LDA predicts that a (100)-oriented surface of Sn4PSe3 [#139] (5.8 Å thick) has a theoretical band gap of 0.00 eV.
r²SCAN gives Hf2NbGe [#123] a density of states within about 0.2 eV of the Fermi level of 0.689 states/eV per atom and a mean Fermi velocity of 3.660 10⁵ m/s.
HSEsol+SOC predicts that CaThBr6 [#51] has a theoretical smallest direct gap of 3.074 eV.
HSE12 gives a (110)-oriented surface of MnPd3Al4 [#123] (8.4 Å thick) (remark: doubtful: it includes the strain energy of another functional's geometry) a surface energy of 1.16 J/m2.
r²SCAN predicts that ZrTiAs2 [#164] has an elastic constant C33 of 217.0 GPa, an elastic constant C44 of 114.6 GPa, a Poisson's ratio (Hill average) of 0.251, a longitudinal speed of sound in a polycrystal of 5.954 km/s, a transverse speed of sound in a polycrystal of 3.433 km/s and an elastic Debye temperature of 426.1 K.
r²SCAN gives Ta3VCr2Co2 [#107] a density of states within about 0.4 eV of the Fermi level of 0.902 states/eV per atom and an energy of mixing from Ta2CrCo and V2CrCo in the P4/mmm structure of 43.16 meV/atom.
r²SCAN predicts that Hf4CuZn [P4/mcc] has a density of states within about 0.4 eV of the Fermi level of 1.035 states/eV per atom.
r2SCAN+SOC predicts that the (10-11) surface of Ca4Pt3 [R-3m] (8.3 Å film) has a surface energy of 0.92 J/m2.
LDA predicts that a (11-20)-oriented surface of Ba2Ag2AsSb [#187] (9.4 Å thick) has an ionization potential of 3.77 eV.
PBEsol gives Fe10Co12AlIn [#12] a magnetic moment of 1.93 μB/atom.
rVV10 gives a sheet of Sn3Ge2Se10 [C2/m] (2 layers) an ionization potential of 5.96 eV.
PBEsol gives a (11-20)-oriented surface of Ti2NAs [#160] (6.3 Å thick) a theoretical band gap of 0.00 eV.
r²SCAN gives a (010)-oriented surface of YbPd2Si [#62] (6.9 Å thick) a density of states within about 0.2 eV of the Fermi level of 2.461 states/eV per atom.
r²SCAN gives a S substitutional on N (S_N) in Ba4N2FBr [#166] (site fraction 1/8) a lattice constant a of 4.119 Å, a lattice constant c of 43.40 Å, a mean distance from the doped site to its 6 nearest neighbours of 3.000 Å and a change in volume per atom of 2.156 %.
PBEsol predicts that an Al substitutional on Zn (Al_Zn) in BaYZn2Ge2 [#194] (site fraction 1/12) has a density of states within about 0.4 eV of the Fermi level of 0.514 states/eV per atom.
r²SCAN predicts that neutral H in an interstitial position (H_i) in Cu6InSi [#25] (supercell size: 32 atoms) has a density of states within about 0.4 eV of the Fermi level of 0.257 states/eV per atom.
SevenNet-l3i5 (machine-learned potential) predicts that neutral O in an interstitial position (O_i) in Cs3IrF6 [#12] (30-atom supercell, elemental reference states) has a formation energy of -0.45 eV.
rev-vdW-DF2 gives a (11-20)-oriented surface of CaPtP [#194] (6.0 Å thick) a theoretical band gap of 0.00 eV.
PET-OMat-S (machine-learned potential) predicts that VRh4Pt4 [#139] has a formation energy of -0.28 eV/atom.
r²SCAN predicts that a (110)-oriented surface of Rh2NiGa3 [#123] (8.5 Å thick) has a mean distance to the nearest neighbour of 2.499 Å, a distance between the film's outermost nuclei of 6.648 Å and a shortest distance between two atoms of 2.407 Å.
HSE06 predicts that a (010)-oriented surface of NaLiTe [#62] (11.4 Å thick) has a theoretical smallest direct gap of 2.850 eV.
PET-OMat-S (machine-learned potential) gives Mg6RhAg [#139] a volume of 19.5 Å³/atom.
r²SCAN gives a Ti substitutional on Al (Ti_Al) (site 1 of 3) in GaAl3Sb4 [#9] (site fraction 1/12) a net spin moment of the cell of 1 μB and a largest spin moment on one atom of 0.954 μB.
PBEsol predicts that a (11-20)-oriented surface of AcCuF6 [#166] (3.6 Å thick) has a theoretical band gap of 0.60 eV.
r²SCAN gives In substituting for Pd in Pd2Sn3 [P63/mmc] (1 in 12) a lattice constant a of 4.413 Å, a lattice constant c of 13.12 Å, a mean distance from the doped site to its 8 nearest neighbours of 2.969 Å and a change in volume per atom of 2.867 %.
SevenNet-0+D3(BJ) (machine-learned potential) gives Te2O3ClF [P1] a volume of 17.0 Å³/atom.
HSE06 predicts that HfTiGe2Se8 [#82] (remark: doubtful: it includes the strain energy of another functional's geometry) has a formation energy of -0.59 eV/atom.
PBEsol+D3(BJ) predicts that a Si substitutional on Al (Si_Al) (next to 4 As) in In2AlPAs2 [#1] (site fraction 1/4) (remark: doubtful) has a net spin moment of the cell of 0.001 μB and a largest spin moment on one atom of 0.000 μB.
MS-PBEl gives the (110) surface of Ba2SrCl6 [Immm] (8.2 Å film) an ionization potential of 7.21 eV.
r2SCAN+D3(BJ) predicts that neutral H in an interstitial position (H_i) in Sn2Ge3SiN8 [#160] (28-atom supercell, elemental reference states) has a formation energy of 1.72 eV.
HSE06 gives a (11-20)-oriented surface of KLiS [#194] (4.2 Å thick) a theoretical smallest direct gap of 2.931 eV.
r²SCAN predicts that CrCuAl2 [#123] has a density of states within about 0.4 eV of the Fermi level of 0.464 states/eV per atom, a spin polarisation near the Fermi level of 15.84 % and a largest spin moment on one atom of 2.689 μB.